r2SCAN-L run on AgAuZnSiSe4 (space group #82) (remark: doubtful: the gap is so narrow that the bands may be inverted) finished: electron effective mass m* = 0.07 mₑ
TASK run on Pb6HgSe3Te4 (space group R3m) finished: electron effective mass m* = 0.70 mₑ